compound & symmetry & case & functional & remark & ionization potential (IP) [eV] \\
\hline
CsHIF7 & P-1 & (100) surface, 10.2 Å film & PBEsol & - & 7.6 \\
Sr$_2$Zr$_3$O$_8$ & C2/m, monoclinic & (1 1 0) surface, film thickness 5.6 Å & LDA & - & 5.4 \\
Cu$_2$SiTe$_3$ & Cc, monoclinic & (0 1 0) surface, film thickness 12.5 Å & r2SCAN & - & 5.0 \\
La$_2$NiTiO$_6$ & P2$_1$/c, monoclinic & (0 1 0) surface, film thickness 8.3 Å & optPBE-vdW & - & 5.2 \\
Ga3NAsSb & Imm2 & (100) surface, 5.6 Å film & r2SCAN+SOC & - & 4.7 \\
CsKSiH6 & F-43m & (110) surface, 11.4 Å film & LDA & - & 4.3 \\
Al$_2$Si$_2$P$_3$Br$_3$ & P31m, trigonal & atomically thin sheet, 3 monolayers & LDA & doubtful & 6.4 \\
NbSeI & F-43m, cubic & (0 0 1) surface, film thickness 10.7 Å & HSE06 & - & 5.3 \\
Cd$_3$HgTe$_4$ & P3m1, trigonal & (11-20) surface, film thickness 6.9 Å & HSE06 & - & 5.8 \\
LiNbO3-type MgTiO$_3$ & R3c, rhombohedral & (11-20) surface, film thickness 7.6 Å & PBEsol & - & 7.0 \\
Al$_2$O$_3$ & P2$_1$/c, monoclinic & (0 0 1) surface, film thickness 7.5 Å & PBEsol & - & 6.8 \\
InAl$_3$P$_2$Sb$_2$ & P3m1, trigonal & (11-20) surface, film thickness 6.3 Å & SCAN+rVV10 & - & 5.4 \\
Sr2SnI6 & C2/m & sheet, 1 layer & LDA & - & 6.4 \\
Rb2CaSn2Se4 & C2/m & (010) surface, 8.3 Å film & BLYP & - & 3.7 \\
TlCO2H & - & (001) film, about 9 Å thick & r2SCAN & - & 6.5 \\
YScCTe & P6$_3$mc, hexagonal & (11-20) surface, film thickness 7.3 Å & GAM & - & 4.6 \\
In$_4$GaP$_4$As & Imm2, orthorhombic & (1 0 0) surface, film thickness 4.1 Å & LDA & - & 5.3 \\
NaAsS$_2$ & C2/c, monoclinic & (1 0 0) surface, film thickness 13.2 Å & r2SCAN+rVV10 & - & 5.2 \\
Sn$_2$Ge$_3$SeTe$_4$ & Imm2, orthorhombic & (1 0 0) surface, film thickness 8.4 Å & HSE06 & doubtful & 4.6 \\
ZrS3 & P21/m & sheet, 2 layers & LDA & - & 6.1 \\
LiSrP & P-6m2, hexagonal & (11-20) surface, film thickness 8.5 Å & TASK & - & 2.5 \\
ScGa$_2$AlO$_6$ & C2/c, monoclinic & (0 0 1) surface, film thickness 7.7 Å & HISS & - & 8.2 \\
Lu$_2$ZrO$_5$ & - & (001)-oriented film, film thickness ~11 Å, plane indexed on the ordered lattice & r2SCAN & - & 4.7 \\
SrSnS$_2$ & P2$_1$/m, monoclinic & (0 1 0) surface, film thickness 10.4 Å & optB86b-vdW & - & 4.0 \\